hydrogen-passivated Si(110) surface with one H per outermost Si atom, surface Si atom (bonded to 3 Si, and to Hf of the adsorbate; 0.1 Å above the adsorbate-free surface's top heavy atom) beside the adsorbed product of the step Si-H* + HfCl4 → Si-HfCl3* + HCl, coverage 0.80 per nm² by r2SCAN+rVV10 (remark: the product may have lower forms) => shortest bond length Si-Si 2.36 Å, longest bond length Si-Si 2.37 Å, bond length Si-Hf (to the adsorbate) 2.67 Å